1. gas-phase ion-pair dissociation e⁻ + CI₂ → CI⁺ + I⁻ + e⁻: r2SCAN-D4//ωB97X-D3(BJ) (remark: not checked against measurements) 0 K thermochemical limit for the reaction 7.86 eV
2. gas-phase dissociative ionization e⁻ + CoCl2(NHMe2) → CoCl2 + HNMe2⁺ + 2 e⁻: r2SCAN-D4//ωB97X-D3(BJ) (remark: not checked against measurements) 0 K thermochemical limit for the reaction 9.27 eV
3. the gas-phase dissociative ionization e⁻ + SnMe3(NH2) → SnMe3 + NH2⁺ + 2 e⁻: CCSD(T)//ωB97X-D3(BJ) (remark: not checked against measurements) 0 K thermochemical limit for the reaction 14.48 eV
4. dissociative electron capture by gaseous ReS₃ to give ReS₂⁻ and atomic sulfur: PBE0-D3(BJ)//ωB97X-D3(BJ) (remark: not checked against measurements) 0 K thermochemical limit for the reaction 2.44 eV
5. Se⁻ + I channel of DEA to gaseous SeI: B2GP-PLYP-D3(BJ)//ωB97X-D3(BJ) (remark: not checked against measurements) 0 K thermochemical limit for the reaction 0.00 eV
6. gas-phase dissociative ionization e⁻ + AlH(tBu) → Al(tBu)⁺ + H + 2 e⁻: B2GP-PLYP-D3(BJ)//ωB97X-D3(BJ) (remark: not checked against measurements) 0 K thermochemical limit for the reaction 8.88 eV
7. gas-phase ion-pair formation e⁻ + MoCl(NCMe)2 → MoCl(NCMe)⁻ + MeCN⁺ + e⁻, NCMe: acetonitrile: ωB97M-V//ωB97X-D3(BJ) (remark: not checked against measurements; spin-contaminated) 0 K thermochemical limit for the reaction 11.52 eV
8. gas-phase dissociative electron attachment e⁻ + SbEtCl2 → SbEtCl⁻ + Cl: ωB97M-V//ωB97X-D3(BJ) (remark: not checked against measurements) 0 K thermochemical limit for the reaction 2.02 eV
9. CH₃⁺ + CH₂F + 2e⁻ fragmentation channel of gas-phase C₂H₅F under electron impact, parent molecule: fluoroethane: CCSD(T)//ωB97X-D3(BJ) 0 K thermochemical limit for the reaction 13.72 eV
10. gas-phase dissociative electron attachment e⁻ + GaMe(OH2) → Ga(OH2)⁻ (as loosely held pieces) + CH3: CCSD(T)//ωB97X-D3(BJ) (remark: not checked against measurements) 0 K thermochemical limit for the reaction 2.24 eV
11. dissociative electron capture by gaseous FeI₃ to give FeI₂⁻ and atomic iodine: r2SCAN-D4//ωB97X-D3(BJ) (remark: not checked against measurements) 0 K thermochemical limit for the reaction -0.44 eV
12. dissociative electron capture by gaseous RuH(CO)₄ to give Ru(CO)₄⁻ and atomic hydrogen: r2SCAN-D4//ωB97X-D3(BJ) (remark: not checked against measurements) 0 K thermochemical limit for the reaction 0.24 eV
13. gas-phase dissociative electron attachment e⁻ + SiH2MeCl → SiH2Cl⁻ + CH3: r2SCAN-D4//ωB97X-D3(BJ) (remark: not checked against measurements) 0 K thermochemical limit for the reaction 1.88 eV
14. gas-phase dissociative electron attachment e⁻ + Zr(CF3)(OMe)3 → Zr(CF3)(OMe)2 + OCH3⁻: PBE0-D3(BJ)//ωB97X-D3(BJ) (remark: not checked against measurements) 0 K thermochemical limit for the reaction 3.41 eV
15. electron-induced loss of a singly charged fluorine cation from gas-phase SiOF leaving neutral SiO and 2 free electrons: r2SCAN-D4//ωB97X-D3(BJ) (remark: not checked against measurements) 0 K thermochemical limit for the reaction 21.42 eV
16. the gas-phase dissociative ionization e⁻ + NbBr → Nb⁺ + Br + 2 e⁻: CCSD(T)//ωB97X-D3(BJ) (remark: not checked against measurements; includes a large, rough spin-orbit shift; an atom's spin-orbit lowering may be too small) 0 K thermochemical limit for the reaction 10.65 eV